Computed values

[PBEsol] tetragonal O₆Pb₂SnTi [I4mm]: harmonic mean of the directional hole effective masses = 0.610 m_0
[PBE] tetragonal ordered Sn₀.₅Si₀.₅O₂ [I4̄] (remark: doubtful): harmonic mean of the directional hole effective masses = 5.029 m_0